Computed values

Calculations on substitutional B adjacent to a Si interstitial in Si (charge state 0, total spin 1/2, point group approx. Cs) with PBEsol on HSE06 geometries (remark: this charge is never the stable one) yield a total spin population on the B atoms of 0.26 electrons and a total spin population on the Si atoms of 0.74 electrons.
Calculations on B at the Si position adjacent to Sn at the Si position in α-quartz SiO2 (space group P3_221, no. 154) (q = 0, S = 1/2, approximately C1 symmetry) with r²SCAN on HSE06 geometries yield a total spin population on the B atoms of -0.02 electrons, a total spin population on the O atoms of 1.02 electrons, a total spin population on the Si atoms of 0.00 electrons and a total spin population on the Sn atoms of 0.00 electrons.
With r²SCAN on HSE06 geometries, we obtain for B at the Si position in 4H-SiC (space group P6_3mc, no. 186) (4H, charge state 0, S = 1/2, hexagonal Si site, approximately Cs symmetry) a total spin population on the B atoms of 0.02 electrons, a total spin population on the C atoms of 0.93 electrons and a total spin population on the Si atoms of 0.05 electrons.